Calculated properties

Compound; Case; Method; Remark; log10 k_ads→TS (s⁻¹) at 25 °C, adsorbed state as reactant; log10 k_ads→TS (s⁻¹) at 250 °C, adsorbed state as reactant; log10 k_ads→TS (s⁻¹) at 600 °C, adsorbed state as reactant
amorphous SiO2 surface with an F coverage of 4.1 nm⁻²; "etch step (*O)SiF3 + Cl(g) → *O• + SiClF3(g) (Cl• breaking the last Si-O back bond, from the Si side; once the site has reacted with 1 HF), starting geometry around one Si atom: Si-F bonds of 1.56, 1.56 and 1.57 Å, Si-O bond of 1.60 Å, in a cell of 1.45 nm²"; transition-state theory on r2SCAN+rVV10; "this method missed its lab check on barriers; one patch of a glass that a learned potential made; one site of one small amorphous model; semilocal DFT tends to lower or remove radicals' barriers; the products lie above the transition state; the surface is metastable, as it has a lower form"; -5.5; 2.0; 6.0